Computed values

Task: estimate the mBJ result for GeMg4O5 (I4/mmm, tetragonal).
Answer: median optical transition energy 4.178 eV

Q: What does MACE-MPA-0 (machine-learned potential) give for ScGaN2 (scandium gallium nitride) (Cm, monoclinic) (remark: doubtful: it relaxed to a cell whose proportions differ from the given one's by over 8%)?
A: The ΔHf is -0.97 eV/atom.